Calculated properties

FeON (I4/mmm, #139) by r²SCAN shifted to the HSE06 gap => direct-transition absorption coefficient α(589 nm) 15 per μm
IrSrSbO6 (P-31c, #163) by r²SCAN shifted to the HSE06 gap => direct-transition absorption coefficient α(589 nm) 19 per μm
PtBaF (R-3m, #166) by r²SCAN shifted to the HSE06 gap + SOC => direct-transition absorption coefficient α(589 nm) 21 per μm
alpha-AgSO4 (C2/c) by r²SCAN shifted to the HSE06 gap => direct-transition absorption coefficient α(589 nm) 40 per μm
OsCrRbO6 (P312, #149) by r²SCAN shifted to the HSE06 gap => direct-transition absorption coefficient α(589 nm) 46 per μm
VLiSeS (P63mc, #186) by r²SCAN shifted to the HSE06 gap => direct-transition absorption coefficient α(589 nm) 36 per μm
AuRbPo (Pmma, #51) by r²SCAN+rVV10 shifted to the HSE06 gap => direct-transition absorption coefficient α(589 nm) 11 per μm, η_max of an ideal 0.5 μm thick solar cell (direct transitions only) 23.2 %
IrMg3H5 (C2, #5) by r²SCAN shifted to the HSE06 gap => direct-transition absorption coefficient α(589 nm) 14 per μm
Sr3SeF3 (R-3, #148) by r²SCAN shifted to the HSE06 gap => direct-transition absorption coefficient α(589 nm) 13 per μm
TlCs3O2 (Pmmn, #59) by r²SCAN+rVV10 shifted to the HSE06 gap => direct-transition absorption coefficient α(589 nm) 4.5 per μm
FeNa2TeO6 (R3, #146) by r²SCAN+U shifted to the HSE06 gap => direct-transition absorption coefficient α(589 nm) 5.8 per μm
SnGe2Te2Se (Cmc21) by r²SCAN+rVV10 shifted to the HSE06 gap => direct-transition absorption coefficient α(589 nm) 44 per μm
IrLaSbO6 (P312, #149) by r²SCAN shifted to the HSE06 gap => direct-transition absorption coefficient α(589 nm) 17 per μm
ZnBiCsTe3 (Cmcm, #63) by r²SCAN+rVV10 shifted to the HSE06 gap => direct-transition absorption coefficient α(589 nm) 26 per μm
Gd2PbBr2 (P-3m1, #164) by r²SCAN+rVV10 shifted to the HSE06 gap => direct-transition absorption coefficient α(589 nm) 22 per μm
TiK2TeS2 (Cmcm, #63) by r²SCAN+rVV10 shifted to the HSE06 gap => direct-transition absorption coefficient α(589 nm) 20 per μm
NbCsSe3 (Cmc21, #36) by r²SCAN+rVV10 shifted to the HSE06 gap => direct-transition absorption coefficient α(589 nm) 22 per μm
CsCrOsO6 (P312) by r²SCAN shifted to the HSE06 gap => direct-transition absorption coefficient α(589 nm) 45 per μm, η_max of an ideal 0.5 μm thick solar cell (direct transitions only) 31.1 %
RhZnSr2O5 (Cmc21, #36) by r²SCAN shifted to the HSE06 gap => direct-transition absorption coefficient α(589 nm) 5.5 per μm
PaNaOS2 (Cmcm, #63) by r²SCAN shifted to the HSE06 gap => direct-transition absorption coefficient α(589 nm) 5.2 per μm
PbCa3Po4 (Pmmm, #47) by r²SCAN+rVV10 shifted to the HSE06 gap => direct-transition absorption coefficient α(589 nm) 14 per μm
La3AsO3 (C2/m, #12) by r²SCAN shifted to the HSE06 gap => direct-transition absorption coefficient α(589 nm) 7.0 per μm
RuTlRbBr6 (P312, #149) by r²SCAN+rVV10 shifted to the HSE06 gap => direct-transition absorption coefficient α(589 nm) 7.7 per μm, η_max of an ideal 0.5 μm thick solar cell (direct transitions only) 19.3 %
SiS (silicon(II) sulfide) (Cmc21, #36) by r²SCAN+rVV10 shifted to the HSE06 gap => direct-transition absorption coefficient α(589 nm) 4.5 per μm